{"formula": "free-standing (010) slab of polar orthorhombic (Pca21) ZrO2 with 6 cation layers", "case": "polar axis c, 2×1 cell, bare, doped with 1 La for Zr and 1 interstitial H per 54 Å² cell, dopants in the second cation layer", "xc": "one-shot HSE06 on r2SCAN+rVV10 orbitals and geometries", "remark": "the same calculation in r2SCAN+rVV10 missed its lab check; the doped film is only metastable with the dopants in the middle", "segregation energy, E(La at site) − E(La at slab centre) [eV per La]": -0.688}
{"formula": "slab model of the monoclinic HfO2 (-111) surface (P21/c, free-standing, 6 cation layers)", "case": "2×1 cell, bare, doped with 2 La for Hf and 1 O vacancy per 87 Å² cell, dopants in the second cation layer", "xc": "r2SCAN on r2SCAN+rVV10 geometries", "remark": "the same calculation in r2SCAN+rVV10 missed its lab check", "segregation energy, E(La at site) − E(La at slab centre) [eV per La]": -0.144}